| formula | space group | functional | remark | result |
|---|---|---|---|---|
| pyrochlore Tc2Pr2O7 | - | DFT (r2SCAN) | 4f moments left out | net magnetization 0.00 Bohr magnetons per atom |
| WSr2BaO6 | I-4 | DFT (r2SCAN) | - | calculated energy gap 3.48 eV |
| Mn4WN5 | I-4 | DFT (r2SCAN) | - | energy of the lowest non-ferromagnetic order relative to the ferromagnetic state -334 meV per magnetic atom |
| Bi4Ti3Ca | Fmmm | DFT (r2SCAN) | - | V/N 24.4 Å^3/atom |